DFT results

Task: estimate the r²SCAN+rVV10 result for Cu2CdGeSe3S (001) (Cm, #8).
Answer: electron affinity (semilocal DFT) 4.54 eV and VBM depth below vacuum (semi-local functional) 4.86 eV